DFT results

Crystal & Space group & Theory & Remark & Result \\
\hline
Sc-Mg-In-Ga compound ScMgInGa & Pmmm & r²SCAN & - & elastic constant (C44) 59.2 GPa; elastic constant (C55) 56.1 GPa; elastic constant (C66) 52.2 GPa \\
SiNCl & Pca21 & r2SCAN+rVV10 & - & elastic constant (C44) 14.6 GPa; elastic constant (C55) 83.7 GPa; elastic constant (C66) 6.5 GPa \\
Bi$_{6}$ZnO$_{4}$(AsO$_{4}$)$_{4}$ & P1 & r²SCAN & - & elastic constant (C44) 46.4 GPa; elastic constant (C55) 37.4 GPa; elastic constant (C66) 23.3 GPa; elastic constant (C14) 9.8 GPa; elastic constant (C15) -18.0 GPa; elastic constant (C16) -0.3 GPa \\
Y$_{4}$AgTe$_{2}$Se & P2/m & r2SCAN+rVV10 & - & elastic constant (C11) 106 GPa; elastic constant (C12) 36.9 GPa; elastic constant (C13) 54.7 GPa; elastic constant (C22) 112 GPa; elastic constant (C23) 55.6 GPa; elastic constant (C33) 91.9 GPa \\
Fe(C4H4N8)(SCN)2·2H2O & P-1 & r2SCAN+rVV10 & - & elastic constant (C24) 34.3 GPa; elastic constant (C25) 14.8 GPa; elastic constant (C26) 14.3 GPa; elastic constant (C34) 53.3 GPa; elastic constant (C35) 15.5 GPa; elastic constant (C36) 18.7 GPa \\
tetragonal YNbO4 & I41/a & r²SCAN & elastically unstable & elastic constant (C16) 52.5 GPa \\
yttrium fluoroselenide & Cmcm & r²SCAN & - & elastic constant (C44) 33.2 GPa; elastic constant (C55) 24.1 GPa; elastic constant (C66) 5.8 GPa \\
Rh-Ta-Sn compound Rh$_{2}$TaSn & I4/mmm & r²SCAN & - & elastic constant (C11) 275 GPa; elastic constant (C12) 184 GPa; elastic constant (C13) 194 GPa; elastic constant (C33) 319 GPa; elastic constant (C44) 79.0 GPa; elastic constant (C66) 97.1 GPa \\
zinc chromium oxide Zn$_{2}$Cr$_{2}$O$_{7}$ & C2/c & r2SCAN+U & - & elastic constant (C46) 2.7 GPa \\
M'-fergusonite holmium tantalate & - & r²SCAN & - & elastic constant (C46) -3.8 GPa \\
Ni4IrPt3 & C2/m & r²SCAN & - & elastic constant (C46) 11.9 GPa \\
lanthanum palladium silver germanide La$_{2}$PdAgGe$_{2}$ & P-6m2 & r²SCAN & - & elastic constant (C11) 149 GPa; elastic constant (C12) 84.5 GPa; elastic constant (C13) 49.7 GPa; elastic constant (C33) 106 GPa; elastic constant (C44) 34.0 GPa \\
La3MgN & Cmmm & r2SCAN+rVV10 & - & elastic constant (C11) 86.4 GPa; elastic constant (C12) 26.4 GPa; elastic constant (C13) 30.6 GPa; elastic constant (C22) 88.9 GPa; elastic constant (C23) 33.5 GPa; elastic constant (C33) 101 GPa \\
Hf$_{2}$ZrIrAu$_{2}$Al$_{3}$ & Amm2 & r²SCAN & - & elastic constant (C44) 66.9 GPa; elastic constant (C55) 104 GPa; elastic constant (C66) 102 GPa \\
Mg$_{2}$Al$_{2}$Te$_{2}$S$_{3}$ & P-3m1 & r2SCAN+rVV10 & - & elastic constant (C11) 94.1 GPa; elastic constant (C12) 30.7 GPa; elastic constant (C13) 12.1 GPa; elastic constant (C33) 51.1 GPa; elastic constant (C44) 12.9 GPa; elastic constant (C14) 2.6 GPa \\
Sr2Nb2O7 & Cmc21 & r²SCAN & - & elastic constant (C11) 302 GPa; elastic constant (C12) 58.8 GPa; elastic constant (C13) 121 GPa; elastic constant (C22) 130 GPa; elastic constant (C23) 49.4 GPa; elastic constant (C33) 189 GPa \\
BaZnOTe & P6$_{3}$mc & r2SCAN+rVV10 & - & elastic constant (C11) 89.1 GPa; elastic constant (C12) 51.1 GPa; elastic constant (C13) 31.2 GPa; elastic constant (C33) 65.6 GPa; elastic constant (C44) 21.2 GPa \\
strontium niobium oxide Sr$_{4}$Nb$_{2}$O$_{9}$ & P-1 & r²SCAN & - & elastic constant (C11) 166 GPa; elastic constant (C12) 93.4 GPa; elastic constant (C13) 79.0 GPa; elastic constant (C22) 178 GPa; elastic constant (C23) 90.5 GPa; elastic constant (C33) 192 GPa \\
C20H12FeN8Pt & P-1 & r2SCAN+rVV10 & - & elastic constant (C44) 2.6 GPa; elastic constant (C55) 6.2 GPa; elastic constant (C66) 58.6 GPa; elastic constant (C14) -2.2 GPa; elastic constant (C15) 7.3 GPa; elastic constant (C16) -2.5 GPa \\
strontium copper fluoride Sr$_{2}$CuF$_{7}$ & C2/c & r²SCAN & - & elastic constant (C46) -6.4 GPa \\
Y-Au-Al compound YAuAl$_{3}$ & I4mm & r²SCAN & - & elastic constant (C11) 142 GPa; elastic constant (C12) 60.6 GPa; elastic constant (C13) 87.1 GPa; elastic constant (C33) 142 GPa; elastic constant (C44) 56.1 GPa; elastic constant (C66) 59.2 GPa \\
zirconium niobium telluride Zr$_{4}$NbTe$_{4}$ & I4/m & r²SCAN & - & elastic constant (C16) -7.5 GPa \\
magnesium hydroxyphosphate & Pnma & r²SCAN & - & elastic constant (C44) 58.4 GPa; elastic constant (C55) 71.9 GPa; elastic constant (C66) 62.8 GPa \\
La-Ni-Pt compound LaNi$_{4}$Pt & Cmmm & r²SCAN & - & elastic constant (C11) 231 GPa; elastic constant (C12) 121 GPa; elastic constant (C13) 108 GPa; elastic constant (C22) 241 GPa; elastic constant (C23) 99.6 GPa; elastic constant (C33) 294 GPa \\